[evGW0@r2SCAN] rhombohedral Te₂As₂S (space group R3̄m): calculated band gap Eg = 0.87 eV
[HSE06 hybrid DFT] cubic Hf₄Ir₄Bi₃Sb (space group P4̄3m): harmonic average of the effective mass of holes over crystal directions = 0.161 m_0, HfIrSb–HfIrBi mixing energy (F4̄3m endmembers as reference) = 1.260 meV per atom
[DFT (PBEsol)] tetragonal BeHg₄Se₅ (space group I4̄): calculated band gap Eg = 0.00 eV
[HSE06 hybrid DFT] rhombohedral Pd₂CuSn₄ (space group R3̄m), at 4 GPa: volume per atom = 20.0 Å³/atom
[PET-OMat-S (machine-learned potential)] rhombohedral Ir₄Ni (space group R3̄m): volume per atom = 13.9 Å³/atom
[DFT-LDA] orthorhombic CsAuMnTe₂ (space group Cmme), on the lattice of CsAuHgTe2: maximum local spin moment = 4.212 Bohr magnetons
[HSE06 hybrid DFT] orthorhombic BaTl₂S₄ (space group Cccm): heat of formation = -0.84 eV/atom
[SCAN] rhombohedral ordered In₀.₆Al₀.₄P₀.₄Sb₀.₆ (space group R3m) (remark: doubtful: it includes the strain energy of another functional's geometry): heat of formation = -0.21 eV/atom